At the r²SCAN level, the (11-20) surface of VTa2NbC4 (R3m) (7.7 Å film) shows a work function of 3.91 eV.

According to r²SCAN, a (100) surface slab of Hf-In compound Hf5In2 (≈13-Å-thick layer, film plane {211} in the underlying cubic frame, outermost Hf exchanged for Nb) has a work function of 3.88 eV.